First-principles data

HISS gives In on Hf's site near the interface of amorphous HfO2 on amorphous In3GaZn2O8 (0.7 Å into the amorphous HfO2 from interface 2, at a site bonded to 8 O) (remark: one site in one model; a metastable level in HSE06; the same calculation in HSE06 missed its lab check) a (0/-1) charge transition level above the VBM of amorphous In3GaZn2O8 of 1.49 eV. DFT-r2SCAN predicts that N on O's site near the interface of amorphous Al2O3 on amorphous In3GaZn2O8 (0.1 Å into the amorphous In3GaZn2O8 from interface 1, at a site bonded to 1 Al + 1 Ga + 1 In) (remark: one site in one model; the glass itself may hold the carrier; includes a wider rearrangement of the stack; an unsure charge correction; its depth differs with its charge; the same calculation in HSE06 missed its lab check) has a (+3/-1) charge transition level above the VBM of amorphous In3GaZn2O8 of 1.07 eV.